Computed values

With DD-RSH-CAM, we obtain for the point defect Se_As in InAsS3 in Cmc2_1 (remark: further charges may be stable) a (+/-) CTL above the VBM of 0.68 eV and a (+/-) CTL below the CBM of 0.87 eV. With r²SCAN, we obtain for the (001) facet of Zn2GeAs3 in Cc (outermost layer Zn2Ge, subsurface 3 As and, on the other side, outermost layer 3 As, subsurface Zn2Ge) an avg. surface energy γs of 0.42 J/m^2 and an isotropic part of the mean tensile surface stress of -0.2 N/m. With r²SCAN, we obtain for Cr2As in P4/nmm a total magnetic moment per atom of 0.00 μB/atom. Calculations on the point defect Pb_Bi in Ba2BiInS5 in Cmc2_1 with HSE06 yield a (+/0) CTL above the VBM of 0.55 eV, a (+/0) CTL below the CBM of 1.73 eV, a (0/-) CTL above the VBM of 0.55 eV and a (0/-) CTL below the CBM of 1.72 eV. With r2SCAN+rVV10, we obtain for the (20-1) facet of Ba2PdAs2 in C2/m (outermost layer As, subsurface Ba) an E_surf of 0.64 J/m^2. With r2SCAN with HSE06 band edges, we obtain for Al on Mg's site in Cu2MgSiTeSe3 in Cm a PL band width W(300 K) for hole capture by the 0 state of 0.25 eV. Calculations on the point defect Vac_Cd in MgHg2Cd2Te5 in I-4m2 with HSE06 (remark: further charges may be stable) yield a (2+/2-) CTL above the VBM of 0.34 eV and a (2+/2-) CTL below the CBM of 0.71 eV. With r²SCAN, we obtain for the (011) facet of Nb2Pt3 in Immm (outermost layer Pt, subsurface Pt and Nb and, on the other side, outermost layer Pt, subsurface Nb) an avg. surface energy γs of 2.69 J/m^2 and an isotropic part of the mean tensile surface stress of 2.9 N/m. With r²SCAN, we obtain for the (10-10) facet of magnesium carbodiimide (MgCN2) in P6_3/mmc (outermost layer CN2, subsurface 2 Mg, from the bulk band edges) an E_vac − E_VBM of 6.47 eV. With r²SCAN, we obtain for a neutral In vacancy in InAlN2 in Pna21 (In-rich) a formation energy before relaxation of 6.77 eV and a change in net magnetic moment of 3 Bohr magnetons. Calculations on the (100) facet of Y2CuO4 in Cmce (outermost layer a half layer of CuO2, subsurface Y) with r²SCAN yield a Δz of surface O (positive away from the slab center) of -0.37 angstrom and a Δz of surface Cu (positive away from the slab center) of -0.07 angstrom. With r2SCAN with HSE06 band edges, we obtain for O vacancy in K2TiO3 in Cmcm (site 8e at 0.37 0 0) (remark: further charges may be stable) an unpaired-electron count n_unp at a net charge of +2 of 0.00, an unpaired-electron count n_unp at a net charge of +1 of 1 and an unpaired-electron count n_unp at a net charge of 0 of 0.00. With HSE06, we obtain for a randomly mixed alloy of Ca0.25Sr0.75V3O7 in Pnma a calculated band gap of 3.76 eV. With r²SCAN, we obtain for the (10-12) surface of ZrOs2 in P63/mmc (ending in Zr over 2 Os, Zr and Os) a Δz of surface Zr (positive away from the slab center) of -0.30 angstrom. Calculations on the (010) facet of Ca2Bi2O5 in P-1 (outermost layer CaBi, subsurface BiO, from the bulk band edges) with HSE06 yield an electron affinity (EA) of 1.67 eV. Calculations on the (111) facet of Ba3TaO6 in C2/m (outermost layer O, subsurface O, O and Ba) with r²SCAN yield a workfunction of 4.95 eV. With HSE06, we obtain for the (110) surface of Hg2BeTe3 in Cmc21 (ending in HgBeTe over Te, from the bulk band edges) an electron affinity (EA) of 4.11 eV. Calculations on the (110) surface of Ru2Ge3 in Pbcn (ending in Ge over Ge and Ge and, on the other side, ending in Ge over Ge and 2 Ru) with r²SCAN yield an avg. surface energy γs of 1.57 J/m^2 and an isotropic part of the mean tensile surface stress of 0.9 N/m. With HSE06, we obtain for the point defect Vac_Cl in AgBi2Se3Cl in P2_1/m a (+/0) CTL above the VBM of 1.10 eV and a (+/0) CTL below the CBM of 0.00 eV. With HSE06, we obtain for F_i-Mg_Hf in baddeleyite-type hafnium dioxide (remark: Mg_Hf–F_i can rearrange into a lower defect) a metastable (2-/3-) CTL above the VBM of 2.00 eV and a metastable (2-/3-) CTL below the CBM of 3.69 eV. With r2SCAN with HSE06 band edges, we obtain for the point defect C_O in coesite (silicon dioxide) (8f (0.23, 0.35, 0.67), growth conditions giving the lowest defect formation energy) (remark: further charges may be stable) a ΔEf(q = +2) with the Fermi energy at the VBM of 0.96 eV, a ΔEf(q = +1) with the Fermi energy at the VBM of 1.62 eV, a ΔEf(q = 0) with the Fermi energy at the VBM of 3.92 eV, a ΔEf(q = -1) with the Fermi energy at the VBM of 9.01 eV and a ΔEf(q = -2) with the Fermi energy at the VBM of 14.01 eV. Calculations on the (10-11) facet of Ti3Ru4Zn in R-3m (outermost layer a half layer of Zn, subsurface Ru) with r²SCAN yield a Δz of surface Zn (positive away from the slab center) of -0.09 angstrom. With HSE06, we obtain for Mg on Y's site in YCuSe2 in P2/m (site 1a at 0 0 0) a (0/-) CTL above the VBM of 0.03 eV and a (0/-) CTL below the CBM of 1.58 eV. Calculations on F migration by the vacancy mechanism in ZrO2 (tetragonal, on O's site, paired with a vacancy of O, charge +3) with RPA+ on HSE06's orbitals (remark: The guest and the vacancy have formal charges of one sign, so they may repel, and be kept together only by the definition; this method missed its lab check) yield a (0 0 1) in-plane migration barrier of 0.60 eV. Calculations on the point defect H_i in ullmannite-type IrSbSe with r2SCAN with HSE06 band edges yield a ZPL for capture of a valence-band hole (initial charge state -1) of 1.21 eV, an E_rel (h⁺ capture at q = -1) of 0.36 eV, a mean phonon energy Eph for capture of a hole by the -1 charge state of 124 meV, a classical NMP hole-capture barrier (initial charge state -1) of 0.51 eV, a luminescence band maximum for radiative capture of a hole by the defect with charge -1 of 0.85 eV and a PL band width W(300 K) for hole capture by the -1 state of 0.50 eV. Calculations on interstitial H in SbSe2 in C2/m (in the growth that favours it most) with r2SCAN+rVV10 with HSE06 band edges yield a formation energy for EF in the middle of the band gap of 1.15 eV. Calculations on Ag3SnP7 in P2_1/m with r²SCAN yield a ΔEf of -0.09 eV per atom. With r2SCAN+rVV10, we obtain for YInS3 in Ama2 a calculated monolayer bandgap Eg of 2.75 eV. Calculations on the (0001) facet of LaCuSn in P6_3/mmc (outermost layer a half layer of La, subsurface CuSn) with r²SCAN yield a Δz of surface La (positive away from the slab center) of -0.41 angstrom. Calculations on a self-trapped hole (STH) in In3GaP4 in P-43m with r²SCAN (remark: no self-trapped carrier was found) yield a self-trapping energy of 0.00 eV. Calculations on the (101) facet of ZrCuSiAs-type LaMnAsO (outermost layer La, subsurface MnO, from the bulk band edges) with HSE06 yield an electron affinity (EA) of 1.29 eV. With HSE06, we obtain for the (20-1) facet of V2O3(OH)2 in C2/m (outermost layer a half layer of O, subsurface H, from the bulk band edges) an electron affinity (EA) of 5.53 eV.